HSE06 run on F6 Na1 Pd1 Tl2 in I4/mmm, tetragonal finished: density of states within about 0.2 eV of the Fermi level = 0.481 states/eV per atom
MS-B86bl run on Fe5 Ni7 Pt4 in Pmmm, orthorhombic, Al replacing Fe (site 2 of 3), Al doping level: 20% finished: density of states within about 0.4 eV of the Fermi level = 0.641 states/eV per atom, spin polarisation near the Fermi level = -52.64 %, net spin moment of the cell = 18.8 μB, largest spin moment on one atom = 3.242 μB
PBEsol run on La2Pt2GaGe5 in Amm2 finished: volume = 19.9 Å³ per atom
vdW-DF run on Li2 O6 Ru1 Sn1 in Pnn2, orthorhombic, (100) slab, t_film = 7.4 Å (remark: doubtful: the smearing may have much effect on the result) finished: magnetic moment = 0.11 μB per atom
LDA run on Mg2RuSn in P63/mmc, neutral Mg-on-Ru antisite, 32-atom cell (remark: doubtful: the average over energy may be far from the value at the Fermi level itself, and can even change the other way) finished: density of states within about 0.4 eV of the Fermi level = 0.534 states/eV per atom
HSE06 run on Cs3BAs2 in C2/c, (110) surface, 20.2 Å film finished: calculated smallest direct gap = 1.801 eV
PBEsol run on Ga19 P15 Sb6 Sn2 in Cm, monoclinic, far configuration (remark: doubtful) finished: interaction energy of the pair (negative for attraction) = 0.048 eV
r²SCAN run on Al1 Sb2 Ti5 in I4/mcm, tetragonal, (101) slab, t_film = 9.2 Å finished: surface energy = 1.67 J/m²
r²SCAN run on Mn3Fe4 in I4mm, (100) surface, 3.7 Å film (remark: doubtful) finished: work function = 3.93 eV
HSE06 run on Cu1 Ru4 Ti5 in P4/m, tetragonal, neutral vacancy on the Ru sublattice, 30-atom simulation cell finished: density of states within about 0.4 eV of the Fermi level = 0.470 states/eV per atom
r²SCAN run on V6RhGa in Pm-3, Fe substituting for Rh, 1 in 4 finished: lattice constant a = 4.729 Å, mean distance from the doped site to its 12 nearest neighbours = 2.591 Å, change in volume per atom = -1.083 %
LDA run on ordered HgS₀.₄Te₀.₆ in I4̄m2, tetragonal finished: bulk modulus = 53 GPa
r²SCAN run on Sc4TiSb5 in I4/mmm, (110) surface, 11.5 Å film finished: mean distance to the nearest neighbour = 2.843 Å, distance between the film's outermost nuclei = 9.138 Å, shortest distance between two atoms = 2.659 Å
MS1 run on Mn4 Ru1 W1 in F4̄3m, cubic, Hf replacing W, 1/4 substitution (remark: doubtful: it includes the strain energy of another functional's geometry) finished: substitution energy = -0.51 eV
HSE06 run on Au1 Rh2 Zr2 in P4/mbm, tetragonal, (100) slab, t_film = 3.7 Å finished: work function = 3.93 eV
optB88-vdW run on Ag1 Pd2 Ti2 in P4/mbm, tetragonal, (100) slab, t_film = 3.7 Å (remark: doubtful: it includes the strain energy of another functional's geometry) finished: surface energy = 1.72 J/m²
PBEsol run on Rb2MgCdF6 in Fm-3m, (110) surface, 11.9 Å film finished: calculated band gap = 3.02 eV
SevenNet-l3i5 (machine-learned potential) run on S5 Sn3 Te3 Zr1 in P3m1, trigonal, As replacing S (site 1 of 5), 1/15 substitution (remark: doubtful: it includes the strain energy of another functional's geometry) finished: substitution energy = 0.90 eV
PBEsol run on Nb1 Ru5 Ta2 Ti2 in P4/mmm, tetragonal finished: elastic constant C33 = 386.0 GPa, elastic constant C44 = 79.54 GPa, Poisson's ratio (Hill average) = 0.322, longitudinal speed of sound in a polycrystal = 5.655 km/s, transverse speed of sound in a polycrystal = 2.895 km/s, elastic Debye temperature = 391.5 K
SevenNet-l3i5+D3(BJ) (machine-learned potential) run on As1 Ge2 Hg2 P3 in C2, monoclinic finished: volume = 23.2 Å³ per atom
r2SCAN+D3(BJ) run on Mg2VI6 in P-31m, sheet, 1 layer finished: ionization energy = 5.48 eV
PBEsol run on FeCo2Pt in I-4m2 finished: lowest optical phonon at the zone centre (negative if imaginary) = 144.6 cm⁻¹
PBEsol run on Ba2 S3 Se1 Te2 in Amm2, orthorhombic finished: volume = 28.1 Å³ per atom
HSE06 run on In1 Ti1 in Pmma, orthorhombic finished: density of states within about 0.2 eV of the Fermi level = 0.667 states/eV per atom